Computed values

Task: estimate the r²SCAN on HSE06 geometries result for a defect pair of a Ga dopant on an Al site and a Zn dopant on an Al site in wurtzite AlN (P6_3mc, hexagonal) (charge 0, spin 1/2, about Cs symmetry, nucleus: N with 4 Al at 1.89 to 1.90 Å, 2.92 Å from the atom with the most spin, mean of 2 alike).
Answer: C_Q(¹⁴N) 0.26 MHz and spin-up minus spin-down electron count in the atom's Voronoi cell 0.046 electrons

Q: What does r²SCAN on HSE06 geometries give for Mg on B's site next to Mg on B's site in h-BN (P63/mmc) (at the measured lattice, charge -1, spin 1/2, about C1 symmetry, nucleus: N with 3 B at 1.42 to 1.47 Å, 2.45 Å from the atom with the most spin) (remark: this charge is never the stable one)?
A: The C_Q(¹⁴N) is 0.41 MHz and the spin-up minus spin-down electron count in the atom's Voronoi cell is 0.031 electrons.

Q: What does PBEsol on HSE06 geometries give for a defect pair of a Fe dopant on a Ga site and a native N interstitial in hexagonal GaN (charge +1, spin 5/2, about C1 symmetry, nucleus: N with 1 N at 1.25 Å, 1 Fe at 1.90 Å and 1 Ga at 1.91 Å, part of the defect, 1.9 Å from the atom with the most spin) (remark: a state with opposed spins is lower; not HSE06's ground state; the sign means little, as η is near 1)?
A: The C_Q(¹⁴N) is 1.01 MHz.

Task: estimate the HSE06 result for a defect pair of a C dopant on an O site and a N dopant on an O site in ordered Hf0.5Zr0.5O2 (Pc, monoclinic) (polar orthorhombic phase, Hf and Zr in alternate (001) planes, charge 0, spin 1/2, on the O site with 2 Hf and 2 Zr at a mean 2.19 Å and the O site with 2 Hf and 2 Zr at a mean 2.19 Å, about C1 symmetry, nucleus: N with 1 C at 1.43 Å, 2 Zr at 2.15 to 2.17 Å and 2 Hf at 2.41 to 2.56 Å, part of the defect, 1.43 Å from the atom with the most spin) (remark: the sign means little, as η is near 1).
Answer: C_Q(¹⁴N) -2.55 MHz and quadrupolar asymmetry parameter η_Q 0.90

Q: What does r²SCAN on HSE06 geometries give for a defect pair of a Ga-on-As antisite and a N dopant on an As site in zinc-blende GaAs (charge 0, spin 1, about Cs symmetry, nucleus: N with 4 Ga at 2.04 to 2.06 Å, part of the defect, 3.96 Å from the atom with the most spin) (remark: the ground state is unsure)?
A: The C_Q(¹⁴N) is -0.50 MHz and the spin-up minus spin-down electron count in the atom's Voronoi cell is -0.002 electrons.

Q: What does r²SCAN on HSE06 geometries give for a defect pair of a N dopant on a P site and a Ga monovacancy in zinc-blende GaP (F-43m, cubic) (charge -1, spin 1, about C3v symmetry, nucleus: N with 3 Ga at 1.91 Å, part of the defect, 4.12 Å from the atom with the most spin)?
A: The C_Q(¹⁴N) is -3.24 MHz and the spin-up minus spin-down electron count in the atom's Voronoi cell is 0.005 electrons.

Task: estimate the r²SCAN on HSE06 geometries result for a defect pair of an Ag dopant on a Zn site and a N dopant on an O site in wurtzite ZnO (charge +1, spin 1/2, about Cs symmetry, nucleus: N with 1 O at 1.27 Å, 1 Zn at 1.99 Å and 1 Ag at 2.12 Å, part of the defect and with the most spin) (remark: this charge is never the stable one; the ground state is unsure).
Answer: C_Q(¹⁴N) 2.38 MHz and spin-up minus spin-down electron count in the atom's Voronoi cell 0.831 electrons

Task: estimate the PBEsol on HSE06 geometries result for a defect pair of a N dopant on an O site and a Si-on-Hf antisite in zircon-type HfSiO4 (charge -2, spin 1/2, about C1 symmetry, nucleus: N with 2 Si at 1.65 to 1.68 Å and 1 Hf at 2.15 Å, part of the defect, 1.68 Å from the atom with the most spin) (remark: the sign means little, as η is near 1).
Answer: C_Q(¹⁴N) -0.90 MHz

Q: What does r²SCAN on HSE06 geometries give for Ag on Si's site in β-Si3N4 (P63/m) (charge +1, spin 2, about Cs symmetry, nucleus: N with 2 Si at 1.71 Å and 1 Ag at 2.05 Å, 3.08 Å from the atom with the most spin) (remark: the ground state is unsure)?
A: The C_Q(¹⁴N) is 2.65 MHz and the spin-up minus spin-down electron count in the atom's Voronoi cell is 0.495 electrons.

Q: What does r²SCAN on HSE06 geometries give for a defect pair of a B dopant on a Si site and a P dopant on a Si site in sinoite (Si2N2O) (charge -1, spin 1/2, about C1 symmetry, nucleus: N with 3 Si at 1.71 to 1.75 Å, 3.03 Å from the atom with the most spin) (remark: this charge is never the stable one)?
A: The C_Q(¹⁴N) is -2.25 MHz and the spin-up minus spin-down electron count in the atom's Voronoi cell is 0.049 electrons.